r2SCAN ΔSCF on HSE06+D3(BJ) geometries predicts that a Hf atom (bonded to 5 O at 1.95 to 2.31 Å and 1 S at 2.52 Å; 2.3 Å from the defect's centre; 2.2 Å into the amorphous HfO2 from the interface) at an O vacancy (charge 0; 1.1 Å into the amorphous HfO2 from the interface) in a stack of single-layer MoS$_{2}$ with an amorphous HfO$_{2}$ overlayer (remark: atoms' shifts narrowly missed their lab check; one small model of the interface; includes a wider rearrangement of the stack; atoms move off their sites; the frozen core made Hf's shifts 21% too large in test molecules) has a core-level Hf 4f binding-energy shift (relative to the same atom without the defect) of 0.10 eV.